gas-phase ligand exchange MoO2F2 + HN(CH3)2 → MoO2(N(CH3)2)F + HF by PW6B95-D3(BJ)//ωB97X-D3(BJ) (remark: the same calculation in ωB97M-V missed its lab check on activation energies) => enthalpy of the singlet transition state relative to the separated reactants at 298 K 25.9 kJ/mol